Calculated properties

| Crystal | Symmetry | System | Theory | Result |
|---|---|---|---|---|
| ScIrRh₆ | Fm3̄m | neutral Sc vacancy (VSc), 32-atom supercell, referenced to the pure elements | GGA-PBEsol | defect formation energy 4.22 eV |
| Ca₄Zn₃In | I4/mmm | neutral Ca on the In site (CaIn), supercell of 32 atoms | HISS | density of states within about 0.4 eV of the Fermi level 0.531 states/eV per atom |